First-principles data

Crystal & Symmetry & Case & Method & Remark & E_form [eV] \\
\hline
CaFe2PAs & I4mm & neutral P vacancy, 25-atom cell, from the pure elements & LDA & doubtful: it includes the strain energy of another functional's geometry & 4.7 \\
MoZr₂HfB₈ & Pmmm & neutral Mo-on-Zr antisite (site 1 of 2), 24-atom cell, from the pure elements & RPBE & doubtful: it includes the strain energy of another functional's geometry & 2.0 \\
Si2GeSn & P-4m2 & neutral Si vacancy, under +2.4% of biaxial strain in the (001) plane, 32-atom cell, from the pure elements & MACE-MPA-0 (machine-learned potential) & - & 1.2 \\
Re2MoO9 & Cmmm & neutral Re vacancy, 24-atom cell, from the pure elements & PBE & doubtful: it includes the strain energy of another functional's geometry & 12.0 \\
Sc2CS & R3m & neutral C vacancy, 28-atom cell, from the pure elements & MACE-MPA-0 (machine-learned potential) & - & 0.1 \\
Ti₂ZrN₃ & P2/m & neutral vacancy on the N sublattice (site 1 of 4), 24-atom cell, from the pure elements & PBEsol & - & 3.1 \\
In2GaSb3 & P3m1 & neutral Cu interstitial, 24-atom cell, from the pure elements & SevenNet-0 (machine-learned potential) & - & 0.9 \\
Ge₂As₂Te₅ & P-3m1 & neutral vacancy on the Te sublattice (next to 3 As), 36-atom cell, from the pure elements & r2SCAN+rVV10 & doubtful: it includes the strain energy of another functional's geometry & 1.6 \\
Ti₃Zr₂ & Cm & neutral vacancy on the Zr sublattice (next to 6 Ti and 6 Zr), 30-atom cell, Ti-rich & r2SCAN+rVV10 & doubtful: it includes the strain energy of another functional's geometry & 2.1 \\
Sn2S3Te & P3m1 & neutral Te-on-Sn antisite (next to 6 S), 24-atom cell, from the pure elements & rev-vdW-DF2 & - & 1.4 \\
φ-In₂Ag & I4/mcm & neutral vacancy on the Ag sublattice, 24-atom cell, Ag-rich & r²SCAN & doubtful: it includes the strain energy of another functional's geometry & 0.4 \\
rutile MgF₂ & P4₂/mnm & neutral vacancy on the F sublattice, 24-atom cell, Mg-rich & SevenNet-l3i5 (machine-learned potential) & - & 2.1 \\
GaInTe₂ & Pm & neutral vacancy on the In sublattice (site 3 of 3), 24-atom cell, from the pure elements & PET-OMat-S (machine-learned potential) & - & 0.6 \\
TiH & Fm-3m & neutral vacancy on the H sublattice, 54-atom cell, H-rich & rSCAN & doubtful: it includes the strain energy of another functional's geometry & 0.8 \\
In2AlP2Sb & Imm2 & neutral Al vacancy, 30-atom cell, from the pure elements & r²SCAN & doubtful: it includes the strain energy of another functional's geometry & 3.1 \\
wurtzite CdS & P6₃mc & neutral vacancy on the S sublattice, 36-atom cell, Cd-rich & PBEsol & - & 1.5 \\